Computed values

WMoSi₄ [C2/m], uniaxially strained by +1% along [100]
functional: DFT-PBEsol
longest distance from W to its first shell of neighbours: 2.642 Å
mean transverse strain: -0.168 %

WMo₂S₆ [Cm], uniaxially strained by +1.5% along [010]
functional: PBE+D3(BJ)
longest distance from W to its first shell of neighbours: 2.413 Å
mean transverse strain: -0.328 %